First-principles data

ZrPt2SeTe5 (P3m1) | MACE-MPA-0 (machine-learned potential) (remark: doubtful: it includes the strain energy of another functional's geometry) | formation energy -0.62 eV per atom
In2TeS (Cm) | GGA-PBE | formation energy -0.37 eV per atom
HfWO5 (Pmn2_1) | GGA-PBE (remark: doubtful: it includes the strain energy of another functional's geometry) | formation energy -2.59 eV per atom
LaBiAl2O6 (P4/mmm) | GGA-PBEsol (remark: doubtful: it includes the strain energy of another functional's geometry) | formation energy -2.80 eV per atom
NbAg (R-3m) | GGA-PBEsol | formation energy 0.26 eV per atom
ZnScAlO4 (Imma) | MACE-MPA-0+D3(BJ) (machine-learned potential) | formation energy -2.92 eV per atom
Ni3Fe (Fm-3m) | GGA-PBEsol | formation energy 0.04 eV per atom
spinel Cd2SnO4 | DFT-LDA (remark: doubtful: it includes the strain energy of another functional's geometry) | formation energy -1.35 eV per atom